crystal; space group; theory; remark; enthalpy of mixing ΔH_mix from the Cmcm end members LuCuPbSe3 and LuCuSrSe3 [meV per atom]
Lu2Cu2SrPbSe6; Amm2; HSE06; doubtful: it includes the strain energy of another functional's geometry; -1.312